Calculations on the band of the Si-H stretch of SiH bonded to Si (one mode per cell) at the reacting site after the step SiH2CH3* → SiH* + CH4(g) (at two bonded surface atoms (Si-SiH2CH3 and Si-H)) on otherwise H-covered Si(110) (1.3 nm² cell) with PBEsol (remark: the product may have lower forms) yield a harmonic vibrational frequency of 1936 cm-1. Calculations on the band of the Si-O stretch of OH bonded to Si (mixed with the motion of the slab's own bonds; the lower in wavenumber of 2 such; one mode per cell) at the reacting site after the step O-H* + Hf(MeCp)2Me(OMe) → O-Hf(MeCp)2(OMe)* + CH4 on OH-terminated α-cristobalite SiO2(101) with 4.9 single Si-OH groups per nm² (supercell cross-section 1.6 nm²) with rev-vdW-DF2 (remark: such values missed their lab check in r2SCAN+rVV10; the product may have lower forms) yield a harmonic vibrational frequency of 909 cm-1. With r2SCAN+rVV10, we obtain for the band of the bend of OH bonded to three Hf (mixed with the bend of OH bonded to two Hf; antisymmetric Hf-O stretch of O bonded to three Hf; the lower in wavenumber of 2 such; one mode per cell) at the reacting site after the step O-H* + HfCl4 → O-HfCl3* + HCl on hydroxylated m-HfO2(001) with 7.6 bridging OH/nm² (supercell cross-section 1.1 nm²) (remark: such values missed their lab check in r2SCAN+rVV10; the product may have lower forms; less sure, as it couples to atoms that were held) a harmonic vibrational frequency of 569 cm-1. With r2SCAN+rVV10, we obtain for a gain peak (mostly the C-H stretch of CH3 bonded to N; the 3rd highest in wavenumber of 3 such) in the infrared difference spectrum (after less before, reacting groups only, field normal to the surface, 20 cm-1 line width) of the step SiMe3(NMe2) → SiMe3* + NMe2* on bare α-Al2O3(0001) (1.4 nm² cell) (remark: such values missed their lab check in r2SCAN+rVV10; the product may have lower forms) a harmonic vibrational frequency of 2862 cm-1. Calculations on the band of the antisymmetric C-H stretch of CH3 bonded to Si (2 modes per cell) at the reacting site after the step SiH3CH3(g) → SiH2CH3* + H* (at two bonded surface atoms (bare Ge and bare Ge)) on Ge(110) with adsorbed H covering the rest of the surface (supercell cross-section 1.4 nm²) with r2SCAN+rVV10 (remark: the product may have lower forms) yield an intensity-weighted average harmonic wavenumber of 3102 cm-1, a fundamental frequency in the Morse oscillator model of 2974 cm-1 and a harmonic freq. (deuterated, H → D) of 2295 cm-1. Calculations on a nitrogen antisite on the silicon site in beta-trisilicon tetranitride in P63/m, No. 176 (charge -1, C1 symmetry, local vibrational mode: the highest of 2 found about its light atoms, mainly a stretch of N-N) with r2SCAN (remark: the defect has a further local mode, which wasn't calculated; may lie within the host's longitudinal optical band) yield a harmonic frequency of 1133 cm-1. With PBEsol at r2SCAN's lattice, we obtain for a pair made of boron incorporated on the germanium sublattice and the hydrogen interstitial in zinc blende SiGe in F-43m, No. 216 (an ordered alloy, charge 0, C3v symmetry, local vibrational mode: the 2nd highest of 6, 2-fold degenerate) a harmonic mode frequency ω (64-site supercell, Brillouin zone sampled at one point) of 652 cm-1. With r2SCAN, we obtain for Ge on Si's site next to interstitial H in 4H-SiC in P63mc (4H polytype, charge +1, Cs symmetry, local vibrational mode: the 2nd highest of 2, a bend or wag of H across its bond to C) a harmonic frequency of 1041 cm-1 and a harmonic wavenumber for ²⁸Si → ³⁰Si substitution at a site 1.78 Å from the H atom of the defect of 1037 cm-1.